r²SCAN gives AgCu₂TaS₄ (space group No. 111) an ab-plane effective electron mass of 1.1 m₀ and an effective electron mass in the c direction of 1.7 m₀.
r2SCAN+rVV10 predicts that NaSrPS4 (space group P21/m) has an electron effective mass along [010] of 0.57 m₀, an electron effective mass along an axis tilted 7 degrees from [101̄] of 0.68 m₀ and an electron effective mass along an axis tilted 6 degrees from [101] of 2.3 m₀.